DFT results

Compound & System & Method & Remark & Infrared intensity (per cell, field normal to the surface) [km/mol] \\
\hline
amorphous SiO2 with 4.1 OH per nm² & band of the O-H stretch of hydrogen-bonded OH bonded to Si (the higher in wavenumber of 2 such; one mode per cell) at the reacting site after the step O-H* + O-Ru(C5H5)* → (O)2Ru* + CpH (earlier: RuCp2 binds at O-H and loses Cp as CpH), 1.5 nm² cell & PBEsol & not checked against measurements; one small patch, and a learned potential made the glass; the product may have lower forms & 1.4 \\